hexagonal BaLiP (#194), temperature: 600, doping: 20 / r2SCAN / hole power factor ratio, most favourable axis to randomly oriented grains: 1.07
cubic CdMoTi2 (#225) / r2SCAN+rVV10 / crystal density: 7.56 g/cm^3 / energy above the convex hull of competing phases: 117 meV atom⁻¹ / atomisation energy per atom: 4.30 eV atom⁻¹ / DOS(EF): 1.00 per eV per atom
monoclinic InTe (#12) / r2SCAN+rVV10 / enthalpy of formation: -0.41 eV atom⁻¹; vs measured: InTe (I4/mcm): formation enthalpy -17.2 kcal/mol (298 K)
orthorhombic HInS2 (#31) / r2SCAN / hydrostatic piezoelectric coefficient dh: 24.8 pC/N / minimum principal converse piezoelectric coefficient d with the field along the polar axis: -8.3 pC/N / largest shear component of the piezoelectric tensor dij: 51.2 pC/N / largest squared coupling factor of the thickness-shear mode: 26.6 %
tetragonal Nb3Te2 (#139) / r2SCAN / majority-minus-minority spin polarisation of the current: 0.0 % / difference between the maximum and minimum plasma frequencies: 3.39 eV
tetragonal HMgN (#129) / HSE06 / calculated VBM–CBM gap: 3.27 eV
tetragonal BiClSr (#129) / r2SCAN+rVV10 / volume: 30.1 Å^3/atom
orthorhombic TbTl9 (#65) / r2SCAN / enthalpy of formation: -0.09 eV atom⁻¹
CsRh2BiAs (P4/nmm) / r2SCAN / magnetic moment: 0.00 μ_B/atom
rhombohedral NaOTl (#166) / r2SCAN / electron band mass: 0.30 m0
elpasolite Cs2F6InNa / r2SCAN+rVV10 / crystal density: 5.02 g/cm^3 / energy above the convex hull of competing phases: -48 meV atom⁻¹ / atomisation energy per atom: 4.14 eV atom⁻¹; vs measured: density 4.87 g/cm³ (K2NaCrF6 type, X-ray density)
hexagonal BaCu2Ga (#194) / isotropic Eliashberg theory in PBEsol / isotropic Eliashberg Tc: 1.5 K
orthorhombic BCaLaO4 (#62) / HSE06, on the structure from r2SCAN / high-frequency dielectric constant (HSE06): 3.02
B1 NZr / r2SCAN / crystal density: 7.25 g/cm^3 / atomisation energy per atom: 7.18 eV atom⁻¹ / DOS(EF): 0.32 per eV per atom; vs measured: density 7.18 g/cm³, cohesive energy 7.51 eV per atom (cubic, atomization energy from thermochemical data at 298 K)
cubic Al2OsRh (#225) / r2SCAN / crystal density: 10.82 g/cm^3 / energy above the convex hull of competing phases: 7 meV atom⁻¹ / atomisation energy per atom: 6.02 eV atom⁻¹ / DOS(EF): 0.24 per eV per atom
tetragonal Mn3Pt (#115) / r2SCAN / crystal density: 10.25 g/cm^3 / atomisation energy per atom: 4.31 eV atom⁻¹ / DOS(EF): 0.59 per eV per atom